DFT results

SnO₂, ultrathin sheet / DFT-PBEsol / conduction band minimum below the vacuum level: 5.56 eV
Sn₆S₃Se₂Te (P2/m, monoclinic) / PET-OMat-S (machine-learned potential) / E_form: -0.37 eV per atom
AgAuSn8 (C222) / PET-OMat-S (machine-learned potential) / VRH shear modulus G: 7.84 GPa / VRH-averaged elastic modulus E: 22.32 GPa
WSe₃ (P4/mbm, tetragonal), ε_biax = -1.5% in the (001) plane / GFN1-xTB (tight binding) (remark: doubtful: it relaxed to a cell whose proportions differ from the given one's by over 8%) / V/N: 32.5 Å³/atom
Cu2WS4, sheet / DFT-PBEsol / valence band maximum below the vacuum level: 5.69 eV
NiHg (Pm-3m) / rev-vdW-DF2 / density of states N(E) averaged over approximately E_F ± 0.2 eV: 0.600 states/eV per atom / ⟨v_F⟩: 5.406 10⁵ m/s
TaPtS4 (P2/m) / PBE+D3(BJ) / cell parameter a: 5.489 angstrom / unit-cell parameter b: 3.498 angstrom / c lattice constant: 5.977 angstrom / density ρ: 7.296 g/cc / ⟨d_NN⟩: 2.427 angstrom / angle between the a and c axes of the conventional cell: 90.47 deg
BeZnSe₂ (P3m1, trigonal) / PW91 / V/N: 20.3 Å³/atom
anti-CdI2-type Ta₂C, pressurized to 5 GPa / DFT-PBEsol / density of states N(E) averaged over approximately E_F ± 0.2 eV: 0.235 states/eV per atom
ZrMoC₂ (R3̄m, rhombohedral), -3.6% [0001] uniaxial strain / DFT-PBE / cell parameter a: 3.219 angstrom / c lattice constant: 15.10 angstrom / density ρ: 7.764 g/cc / ⟨d_NN⟩: 2.224 angstrom / shortest Zr nearest-neighbour distance: 2.288 angstrom / longest Zr–neighbour distance in the first coordination sphere: 2.288 angstrom
ordered Ge₀.₁₂₅Si₀.₈₇₅C (R3m, rhombohedral) / DFT-r2SCAN / cell parameter a: 3.097 angstrom / c lattice constant: 60.82 angstrom / density ρ: 3.602 g/cc / ⟨d_NN⟩: 1.890 angstrom / shortest Si nearest-neighbour distance: 1.881 angstrom / longest Si–neighbour distance in the first coordination sphere: 1.896 angstrom
SnGeS2 (P21/m) / PBE+SOC / hole effective mass (harmonic mean over directions): 0.436 m_0
Hf₂Si₃C₃Sn₂ (R3m, rhombohedral) / rVV10 / density of states N(E) averaged over approximately E_F ± 0.2 eV: 0.323 states/eV per atom
Si / DFT-PBEsol / density ρ: 2.328 g/cc / ⟨d_NN⟩: 2.352 angstrom / cell parameter a: 5.432 angstrom / mean distance between the silicon site and the 4 closest atoms: 2.352 angstrom; vs expt.: density 2.33 g/cm³ (bulk), a = 5.431 Å (face-centred cubic)
olivine LiFeAsO₄ (Pnma, orthorhombic) / rev-vdW-DF2 / net magnetic moment μ: 0.57 Bohr magnetons per atom
RbCo₂F₅ (Imma, orthorhombic) / PBE+U / net magnetic moment μ: 0.00 Bohr magnetons per atom
Co₂RhNi (Cmmm, orthorhombic) / DFT-PBEsol / V/N: 11.3 Å³/atom
Pb₃SnTi₂O₉ (P4/mmm, tetragonal) / DFT-PBEsol / cell parameter a: 3.980 angstrom / c lattice constant: 11.88 angstrom / density ρ: 8.651 g/cc / ⟨d_NN⟩: 2.123 angstrom
Co₂Ni₃Si₁₀ (Immm, orthorhombic), ε_biax = +2% in the (001) plane / PET-OMat-S (machine-learned potential) / strain energy: 6.887 meV atom⁻¹ / average in-plane normal stress (+ tensile, − compressive): 4.091 GPa
Ga₂AlAs₃ (P3m1, trigonal), ε_biax = -1.2% in the (0001) plane / DFT-PBEsol / V/N: 22.3 Å³/atom
K₂AgF₄ (I4/mmm, tetragonal), ε_biax = +0.75% in the (110) plane / vdW-DF-C09 / density of states N(E) averaged over approximately E_F ± 0.2 eV: 0.391 states/eV per atom / strain energy: 0.304 meV atom⁻¹ / average in-plane normal stress (+ tensile, − compressive): 0.398 GPa
Al4PAs3 (I-42m) / mBJ / electron band mass: 0.35 m_0
NaLaZr₂O₆ (Imm2, orthorhombic) / DFT-PBEsol / E_form: -3.28 eV per atom
Ba2SrTi3O9 (Cmmm), +1% biaxial strain in the (001) plane / DFT-PBEsol / cell parameter a: 5.641 angstrom / unit-cell parameter b: 16.91 angstrom / c lattice constant: 3.921 angstrom / density ρ: 5.772 g/cc / ⟨d_NN⟩: 2.138 angstrom / shortest Ba nearest-neighbour distance: 2.794 angstrom